harmonic transition-state theory on r2SCAN+rVV10//rev-vdW-DF2 gives the step Ru(1,3-CHD)(CO)3* ⟶ Ru(CO)3* + 1,3-CHD* on the (10-15) surface of Ru (chd: 1,3-cyclohexadiene) (remark: the same calculation in rev-vdW-DF2 missed its lab check on barriers; the barrier may be far too high, as the path may not begin at the reactant's lowest pose; it probably has a faster way to split; DFT didn't follow the whole path) a base-10 logarithm of the forward reaction rate constant in s⁻¹ at 200 °C of 0.9, a base-10 logarithm of the forward reaction rate constant in s⁻¹ at 300 °C of 2.9 and a base-10 logarithm of the forward reaction rate constant in s⁻¹ at 400 °C of 4.2.
harmonic transition-state theory on RPBE//rev-vdW-DF2 gives the reaction (Cp)* → cyclo[CCHCHCHCH]* + H* on Si/Ti-terminated Ti5Si3(0001) (remark: the program warned about an electronic state) a base-10 logarithm of the forward reaction rate constant in s⁻¹ at 200 °C of 5.1, a base-10 logarithm of the forward reaction rate constant in s⁻¹ at 300 °C of 6.5, a base-10 logarithm of the forward reaction rate constant in s⁻¹ at 400 °C of 7.4 and a base-10 logarithm of the per-site reverse rate constant in s⁻¹ at 300 °C and unit coverages of -0.5.